compound & space group & system & theory & remark & result \\
\hline
SrV2O6 & C2/m & +2.4% biaxial strain in the (010) plane & CHGNet 0.3.0+D3(BJ) (machine-learned potential) & - & strain-induced change in total energy 3.404 meV per atom; mean in-plane stress σ$_{∥}$ (positive = tensile) 1.543 GPa \\
Ca5VO6 & C2/m & +2% uniaxial strain along [010], other dimensions held & MACE-MPA-0 (machine-learned potential) & not the ground state & strain-induced change in total energy 3.466 meV per atom; uniaxial stress (tension positive) 4.066 GPa \\
TaAsO$_{5}$ & P4/nmm & uniaxial [110] strain of -3.6%, laterally clamped & r2SCAN+rVV10 & - & strain-induced change in total energy 12.70 meV per atom; uniaxial stress (tension positive) -9.040 GPa \\
MgCd4O5 & I4/m & -2% biaxial strain in the (100) plane & HSE06 & doubtful: two programs disagree under PBEsol & strain-induced change in total energy 7.099 meV per atom \\
Sn$_{2}$PtS$_{4}$Se$_{2}$ & C2/m & (100) in-plane biaxial strain of +1% & PET-OMat-S+D3(BJ) (machine-learned potential) & - & strain-induced change in total energy 0.852 meV per atom; mean in-plane stress σ$_{∥}$ (positive = tensile) 0.603 GPa \\
Ba$_{2}$OsBiO$_{6}$ & R$\bar{3}$ & -0.75% strain applied along the [1$\bar{1}$00] axis & r2SCAN & not the ground state; doubtful: the cells may differ in a second way, such as a distortion that only some of them made, so their differences needn't come from the stated change & strain-induced change in total energy 0.127 meV per atom; uniaxial stress (tension positive) 0.590 GPa \\
BeCd$_{3}$S$_{2}$Se$_{2}$ & R3m & (10$\bar{1}$0) in-plane biaxial strain of +0.5% & BEEF-vdW & - & strain-induced change in total energy 0.212 meV per atom; mean in-plane stress σ$_{∥}$ (positive = tensile) 0.403 GPa \\
GaAl$_{3}$N$_{4}$ & R$\bar{3}$m & -1.5% strain applied along the [1$\bar{1}$00] axis & PBEsol & - & strain-induced change in total energy 3.220 meV per atom; uniaxial stress (tension positive) -8.005 GPa \\
Sr$_{2}$ZrTiO$_{6}$ & C2/m & (001) in-plane biaxial strain of +0.8% & MACE-MPA-0+D3(BJ) (machine-learned potential) & - & strain-induced change in total energy 1.527 meV per atom; mean in-plane stress σ$_{∥}$ (positive = tensile) 2.318 GPa \\
zinc blende SiGe & - & -0.5% strain applied along the [110] axis & Tersoff (force field) & - & strain-induced change in total energy 0.242 meV per atom; uniaxial stress (tension positive) -0.729 GPa \\
InAlPSb & Pmm2 & -2% biaxial strain in the (001) plane & SevenNet-l3i5+D3(BJ) (machine-learned potential) & - & strain-induced change in total energy 5.518 meV per atom; mean in-plane stress σ$_{∥}$ (positive = tensile) -1.641 GPa \\
NaLi$_{2}$AgI$_{4}$ & I$\bar{4}$2m & -1.5% strain applied along the [110] axis & r2SCAN+D4 & - & strain-induced change in total energy 0.260 meV per atom; uniaxial stress (tension positive) -0.159 GPa \\
orthorhombic tin monosulfide & Pnma & (001) in-plane biaxial strain of -0.75% & PET-OMat-S (machine-learned potential) & - & strain-induced change in total energy 0.225 meV per atom; mean in-plane stress σ$_{∥}$ (positive = tensile) -0.181 GPa \\
ScAlN$_{2}$ & P3m1 & -2.25% strain applied along the [11$\bar{2}$0] axis & OFR2 & - & strain-induced change in total energy 3.739 meV per atom; uniaxial stress (tension positive) -4.328 GPa \\
Ba2Y2O5 & C2/m & -3% uniaxial strain along [100] & MACE-MPA-0 (machine-learned potential) & - & strain-induced change in total energy 5.345 meV per atom; uniaxial stress (tension positive) -3.200 GPa \\
half-Heusler TiPtGe & - & +1.6% biaxial strain in (001), no Poisson relaxation & mBEEF & - & strain-induced change in total energy 9.677 meV per atom; mean in-plane stress σ$_{∥}$ (positive = tensile) 5.684 GPa \\
LaIBr$_{2}$ & Cmc2$_{1}$ & uniaxial [100] strain of +2%, laterally clamped & r2SCAN+D3(BJ) & - & strain-induced change in total energy 2.411 meV per atom; uniaxial stress (tension positive) 1.097 GPa \\
RbMgAgTe$_{2}$ & I$\bar{4}$m2 & uniaxial [001] strain of +1%, laterally clamped & mBEEF & - & strain-induced change in total energy 0.303 meV per atom; uniaxial stress (tension positive) 0.333 GPa \\
Sc$_{2}$FeRuIn$_{2}$ & Amm2 & uniaxial [100] strain of +3.6%, laterally clamped & r2SCAN & - & strain-induced change in total energy 14.93 meV per atom; uniaxial stress (tension positive) 7.210 GPa \\
fergusonite lutetium tantalate & C2/c & uniaxial [001] strain of -1.5%, laterally clamped & PBEsol & - & strain-induced change in total energy 3.041 meV per atom; uniaxial stress (tension positive) -5.620 GPa \\
CsRbCaCl4 & I4mm & +1.2% biaxial strain in the (001) plane & AM05 & - & strain-induced change in total energy 1.090 meV per atom; mean in-plane stress σ$_{∥}$ (positive = tensile) 0.437 GPa \\
ZnMoN$_{2}$ & P6$_{3}$/mmc & (10$\bar{1}$0) in-plane biaxial strain of +1.5% & r2SCAN & - & strain-induced change in total energy 7.133 meV per atom; mean in-plane stress σ$_{∥}$ (positive = tensile) 7.564 GPa \\
Mg$_{2}$Ga$_{3}$AlO$_{8}$ & R3m & (0001) in-plane biaxial strain of -2.25% & PET-OMAD-S (machine-learned potential) & - & strain-induced change in total energy 12.30 meV per atom; mean in-plane stress σ$_{∥}$ (positive = tensile) -8.837 GPa \\
Cs$_{2}$BaCd$_{2}$Se$_{4}$ & C2/m & uniaxial [100] strain of +3.6%, laterally clamped & r2SCAN & - & strain-induced change in total energy 5.850 meV per atom; uniaxial stress (tension positive) 1.385 GPa \\